First-principles data

crystal & symmetry & method & average distance between In and its 8 nearest neighbours [angstrom] \\
\hline
Mg3Hf3Cu3ZnIn2 & Imm2 & PBEsol & 2.878 \\